First-principles data

Within r²SCAN+rVV10, the (10-1) surface of TaS4 [C2/c] (ending in S over 2 S and S) is found to have a directionally averaged tensile surface stress of 0.1 N/m.

Within r²SCAN, Ca3Ga5 (010) [Cmcm] (terminated by 2 Ca over 2 Ga) is found to have a directionally averaged tensile surface stress of 0.9 N/m.

C18H10Cl8CuF4N2S2 (10-1) [P-1] (terminated by H over Cl) was studied in r²SCAN+rVV10, where its directionally averaged tensile surface stress equals 0.0 N/m.

Zn2InGa2 (101) [I4/mmm] (terminated by half a layer of In over Ga) was studied in r²SCAN, where its directionally averaged tensile surface stress equals 0.6 N/m.

AlB2-type gadolinium diboride (10-10) (terminated by half a layer of Gd over B) was studied in r²SCAN, where its directionally averaged tensile surface stress equals 1.8 N/m.

Within r²SCAN, L21 Ni2TaGa (111) (terminated by half a layer of Ga over Ni) is found to have a directionally averaged tensile surface stress of 1.7 N/m.

Within r²SCAN, Cu2HfIn (100) [Fm-3m] (terminated by half a layer of Cu over HfIn) is found to have a directionally averaged tensile surface stress of 1.7 N/m.

Sr3Ag4In4 (100) [Immm] (terminated by Sr3Ag4In4 over Sr3Ag4In4) was studied in r²SCAN, where its directionally averaged tensile surface stress equals 0.5 N/m.

Within r²SCAN, Fe3B4 (112) [Immm] (terminated by B over FeB) is found to have a directionally averaged tensile surface stress of 4.4 N/m.

C4H3KN2O4 (001) [C2/c] (terminated by H over CO) was studied in r²SCAN+rVV10, where its directionally averaged tensile surface stress equals 0.1 N/m.

Within r²SCAN, CoIr3 (112) [I4/mmm] (terminated by CoIr3 over CoIr3) is found to have a directionally averaged tensile surface stress of 3.8 N/m.

KTlO (001) [C2/m] (terminated by Tl over O) was studied in r²SCAN, where its directionally averaged tensile surface stress equals 0.3 N/m.

Within r²SCAN, LaCo2B2 (101) [I4/mmm] (terminated by half a layer of La over Co) is found to have a directionally averaged tensile surface stress of 1.2 N/m.

Within r²SCAN, SrNi2P2 (001) [I4/mmm] (terminated by half a layer of Sr over P) is found to have a directionally averaged tensile surface stress of 1.0 N/m.

Within r²SCAN+rVV10, chalcopyrite cadmium tin diphosphide (101) (terminated by half a layer of P over Cd, P and Sn) is found to have a directionally averaged tensile surface stress of 2.2 N/m.

Within r²SCAN, MnP-type iridium monosilicide (011) (terminated by Si over Ir) is found to have a directionally averaged tensile surface stress of -1.0 N/m.

Within r²SCAN, AlB2-type magnesium diboride (10-10) (terminated by half a layer of Mg over B) is found to have a directionally averaged tensile surface stress of -0.4 N/m.

The (10-10) surface of SmPdSb [P63/mmc] (ending in half a plane of Sm over PdSb) was studied in r²SCAN, where its directionally averaged tensile surface stress equals -1.0 N/m.

TlSmSe2 (0001) [R-3m] (terminated by half a layer of Tl over Se) was studied in r²SCAN+rVV10 (remark: 4f levels left out), where its directionally averaged tensile surface stress equals 0.2 N/m.

Ti4GaC2 (010) [Cmcm] (terminated by half a layer of Ti over Ti) was studied in r²SCAN, where its directionally averaged tensile surface stress equals -0.1 N/m.

Within r²SCAN, Sc2GeS (10-11) [R-3m] (terminated by half a layer of S over Sc) is found to have a directionally averaged tensile surface stress of 0.3 N/m.

Within r²SCAN, La2RhAu (100) [Amm2] (terminated by half a layer of LaRh over LaAu) is found to have a directionally averaged tensile surface stress of 0.9 N/m.

Within r²SCAN, MnIn2Zr2S6 (001) [C2/m] (terminated by half a layer of In over 3 S) is found to have a directionally averaged tensile surface stress of 0.1 N/m.

Mg2Au (001) [Pnma] (terminated by Mg over Au) was studied in r²SCAN, where its directionally averaged tensile surface stress equals 0.5 N/m.